Calculated properties

amorphous silicon barium oxide (Ba/(Si+Ba) = 0.26)
functional: r²SCAN
remark: a learned potential made the glass
ε(0): 6.95

amorphous Ge40Si21Se39
functional: r²SCAN
remark: a learned potential made the glass
ε(0): 14.4

amorphous barium silicon germanium oxide (Si/(Ba+Si+Ge) = 0.34, Ge/(Ba+Si+Ge) = 0.29)
functional: r²SCAN
remark: a learned potential made the glass
ε(0): 9.87

amorphous Zn56In39Ga5 oxide
functional: r²SCAN
remark: a learned potential made the glass
ε(0): 15.1

amorphous hafnium titanium yttrium aluminum oxide (Ti/(Hf+Ti+Y+Al) = 0.24, Y/(Hf+Ti+Y+Al) = 0.23, Al/(Hf+Ti+Y+Al) = 0.08)
functional: r²SCAN
remark: a learned potential made the glass
ε(0): 19.4

amorphous Mg-doped ZnO (24 cation % Mg)
functional: r²SCAN
remark: a learned potential made the glass
ε(0): 11.5

amorphous Ge17Se74Te9
functional: r²SCAN
remark: a learned potential made the glass
ε(0): 9.85

amorphous SiCaMgON (22.6 at.% Si, 14.4 at.% Ca, 8.1 at.% Mg, 29.1 at.% O and 25.8 at.% N)
functional: r²SCAN
remark: a learned potential made the glass
ε(0): 10.1

amorphous silicon sodium zirconium oxide (Na/(Si+Na+Zr) = 0.3, Zr/(Si+Na+Zr) = 0.16)
functional: r²SCAN
remark: a learned potential made the glass
ε(0): 7.42

amorphous Sb-Te-Ge (35 at.% Te and 23 at.% Ge, balance Sb)
functional: r²SCAN
remark: a learned potential made the glass
ε(0): 37.0

amorphous Ge17Sb11Se72
functional: r²SCAN
remark: a learned potential made the glass
ε(0): 10.7

amorphous Ge-Se-S-Sb (26 at.% Se, 23 at.% S and 21 at.% Sb, balance Ge)
functional: r²SCAN
remark: a learned potential made the glass
ε(0): 18.5

amorphous Al53Ta36La11 oxide
functional: r²SCAN
remark: a learned potential made the glass
ε(0): 13.1

amorphous Si58B42 oxide
functional: r²SCAN
remark: a learned potential made the glass
ε(0): 3.72

amorphous tin silicon indium magnesium oxide (Si/(Sn+Si+In+Mg) = 0.3, In/(Sn+Si+In+Mg) = 0.08, Mg/(Sn+Si+In+Mg) = 0.08)
functional: r²SCAN
remark: a learned potential made the glass
ε(0): 11.1

amorphous SiYCaON (28.6 at.% Si, 7.3 at.% Y, 4.9 at.% Ca, 31.4 at.% O and 27.8 at.% N)
functional: r²SCAN
remark: a learned potential made the glass
ε(0): 10.9